Calculated properties

compound & space group & theory & remark & E$_{mix}$ (ref. CoFBr and NiFBr, both P21/m) [meV/atom] \\
\hline
CoNiF$_{2}$Br$_{2}$ & Pm & DFT (r2SCAN) & doubtful: it includes the strain energy of another functional's geometry & 3.539 \\
Co3NiF4Br4 & Cm & DFT (r2SCAN) & doubtful: it includes the strain energy of another functional's geometry & 1.910 \\